| crystal | space group | case | theory | remark | result |
|---|---|---|---|---|---|
| 4H-SiC | P63mc | Ag on Si's site, 4H polytype, hexagonal (h) Si site, neutral, 3 unpaired electrons, 1e20 defects/cm³ | PBEsol (partly with r²SCAN force constants) + T-matrix and Boltzmann transport | the same calculation in r2SCAN missed its lab check; leaves out scattering by the defect's spin or reorientation; from a small supercell, whose images affect the defect strongly | κL (⊥ c, 300 K) 156 W/m-K; κph(300 K) along c 139 W/m-K |
| beta-Ga2O3 | C2/m | Pt on Ga's site, octahedral Ga site, charge +1, no free-carrier scattering, 1e20 defects/cm³, averaged over directions | PBEsol (partly with r²SCAN force constants) + T-matrix and Boltzmann transport | the same calculation in r2SCAN missed its lab check on dopants that give free carriers; the defect's scattering is probably a little low | phonon thermal conductivity at 300 K with defect-induced force-constant changes but no mass difference 16.0 W/m-K |